## Al2O3(0001) (α phase, hydroxylated, terminal OH: 5.1 nm⁻², bridging OH: 5.1 nm⁻²), N atom (in C9H17N2Zr; bonded to 2 C and Zr; one of 2 alike) of the adsorbed product of the step O-H* + ZrCp(NMe2)3 → O-Zr(C5H5)(NMe2)2* + HNMe2, coverage 0.73 per nm²
HSE06 ΔSCF on r²SCAN+rVV10 geometries results
remark: not checked against measurements; the product may have lower forms
ΔEB N 1s relative to ZrCp(NMe2)3 in the gas phase, N with 2 C and Zr neighbours, averaged over 3 atoms: 1.12 eV

## zinc substituting for hafnium near the interface of amorphous HfO2 on amorphous InGaZnO4, 0.5 Å into the amorphous HfO2 from interface 2, at a site bonded to 8 O, Fermi level at the VBM of amorphous InGaZnO4, against hcp Zn and hcp Hf
hybrid DFT (HSE06) results
remark: one site in one model; not converged with the cell's size; a hybrid's energy for a metal is a doubtful reference; not checked against measurements
formation energy of the 0 charge state: 9.41 eV

## zinc blende Si0.5Ge0.5, Ni-on-Si substitution, an ordered alloy, charge -2, spin 1, about C3v symmetry, nucleus: Si with 4 Ge at 2.40 to 2.41 Å, 3.87 Å from the atom with the most spin, mean of 6 alike
r²SCAN on HSE06 geometries results
integrated spin magnetization in the atom's Voronoi volume: 0.034 electrons

## monoclinic HfO2, S–Ba complex (S_O–Ba_Hf), charge +1, spin 1/2, on the O site with 3 Hf at a mean 2.08 Å, about C1 symmetry, nucleus: Ba with 7 O at 2.34 to 3.36 Å and 1 S at 2.84 Å, part of the defect, 2.84 Å from the atom with the most spin
DD-PBE0 on HSE06 geometries results
remark: this charge is never the stable one; the sign means little, as η is near 1
quadrupole coupling constant eQV_zz/h of ¹³⁷Ba: -137 MHz

## atomic N on the stepped (321) facet of Mo, the most weakly bound atom of an adsorbed layer of 5.4 N atoms/nm² (3 per cell), with the others left on the surface, most stable site
rev-vdW-DF2 results
largest N-induced displacement of a host atom (all N atoms in the cell combined): 0.46 Å
energy cost of the host-lattice distortion caused by all N atoms in the cell together: 1.15 eV

## •Si≡Si3 defect near the HfO2/Si(001) interface, 0.7 Å into the Si from interface 2, the lower (001) face of Si against HfO2, total charge 0, reaction: Si-H + H′2 → Si-H′ + HH′
HISS results
remark: one path at one site in one model; the same calculation in HSE06 missed its lab check
energy of the initial state with respect to a lone neutral passivated site and a free H2 molecule: 0.08 eV
energy of the transition state with respect to a lone neutral passivated site and a free H2 molecule: 1.89 eV
energy of the reaction end point, taking the isolated charge-neutral passivated site plus H2(g) as zero: 0.41 eV

## amorphous InGaZnO_x (In/Ga/Zn molar ratio 3/1/1), O atom (bonded to 2 In and 1 Zn; 3.50 Å from the defect) at an O vacancy with one H 2.2 Å away (charge -1; as H on metal; the missing O was bonded to 2 In and 1 Zn; the metals nearest to the vacant site are In at 1.6 Å, Zn at 1.7 Å, In at 2.4 Å, Ga at 3.3 Å and In at 3.5 Å)
HSE06 on r²SCAN geometries results
remark: such values missed their lab check; a learned potential made the glass; it may ionize in a larger cell; metals trap two of the electrons, and in HSE06 such forms are almost never as stable as charge +1
NQCC C_Q for ¹⁷O: 5.00 MHz

## a-In-Zn-O (cation ratio In:Zn = 1:2), Zn atom (bonded to 4 O at 1.95 to 1.99 Å) (the lower in coupling of 2 such), defect-free, quenched sample 7
HSE06 on r²SCAN geometries results
remark: such values missed their lab check; a learned potential made the glass
⁶⁷Zn quadrupolar coupling constant C_Q: -10.6 MHz

## a-In-Zn-O (cation ratio In:Zn = 2:1), O atom (bonded to 4 In at 2.11 to 2.28 Å) (the higher in coupling of 2 such), defect-free, quenched sample 4
HSE06 on r²SCAN geometries results
remark: such values missed their lab check; a learned potential made the glass
NQCC C_Q for ¹⁷O: 2.08 MHz

## CH3CNCH3* → CH3NCCH2* + H* step on a η2-CuAl(001) slab with Al/Cu termination, Miller indices referred to axes b < c < a
rev-vdW-DF2 results
remark: not checked against measurements
reaction energy with each species adsorbed separately: 0.12 eV

## amorphous InGaZnO_x (In/Ga/Zn molar ratio 5/1/6), O atom (bonded to 1 In and 3 Zn; 3.33 Å from the defect) at an O vacancy with one H 2.7 Å away (charge -1; as H on metal; the missing O was bonded to 1 In and 3 Zn; the metals nearest to the vacant site are Zn at 1.6 Å, Zn at 1.8 Å, In at 2.0 Å, Zn at 2.2 Å and Zn at 3.1 Å)
LAK on r²SCAN geometries results
remark: such values missed their lab check; a learned potential made the glass; it may ionize in a larger cell; metals trap two of the electrons, and in HSE06 such forms are almost never as stable as charge +1
NQCC C_Q for ¹⁷O: -2.70 MHz

## monoclinic ZrO2, La–La complex (La_Zr–La_Zr), charge -1, spin 1/2, about C1 symmetry, nucleus: O with 3 Zr at 2.05 to 2.18 Å, 2.84 Å from the atom with the most spin
DD-PBE0 on HSE06 geometries results
remark: this charge is never the stable one
isotropic hyperfine interaction with the oxygen-17 nucleus: -5.71 MHz
anisotropic ¹⁷O hyperfine coupling constant b (A∥ = a + 2b): -5.28 MHz
nuclear quadrupole coupling constant of ¹⁷O: 1.22 MHz
integrated spin magnetization in the atom's Voronoi volume: 0.029 electrons

## product complex (PC) for the silylation Ta(CH3O)5(g) + SiH4(g) → Ta(CH3O)4(SiH3)(g) + CH3OH(g), singlet
ωB97X-D3(BJ) results
S_rel (298 K, 1 bar, separated reactants as zero): -140.1 J/(mol K)
sum of Hirshfeld charges on the atoms of the first reactant: 0.07 e

## AlN, Ga–B complex (Ga_Al–B_Al), charge 0, Cs symmetry, local vibrational mode: the only one, mainly a stretch of N-B, in a phonon gap
DFT (r2SCAN) results
remark: its lab check passed, but had no case like this
ω_harm: 594 cm^-1
harmonic LVM frequency for ¹⁰B instead of ¹¹B at the defect B site: 600 cm^-1

## self-trapped holes (a peroxide at charge +2) in amorphous In-Ga-Zn oxide (In:Ga:Zn = 2:3:1), on atoms within a few Å of an O site at the top of the valence band, originally bonded to Ga at 1.86 Å, Zn at 1.88 Å, In at 2.06 Å
HISS results
remark: a learned potential made the glass; not checked against measurements, and a related check on crystals missed; a single hole may be bound too weakly; one site in one model; a lower form of another sort isn't counted
correlation energy U including structural relaxation: -0.91 eV

## amorphous InGaZnO_x (In/Ga/Zn molar ratio 1/2/1), Ga atom (bonded to 4 O; 3.46 Å from the defect) at an O vacancy holding one H (charge +1; as H on metal; the missing O was bonded to 1 In and 2 Ga; nearest metals Ga at 1.9 Å, In at 2.1 Å, Ga at 2.4 Å, Zn at 2.8 Å and In at 3.6 Å)
HSE06 on r²SCAN geometries results
remark: such values missed their lab check; a learned potential made the glass
nuclear quadrupole coupling constant C_Q of ⁷¹Ga: 21.8 MHz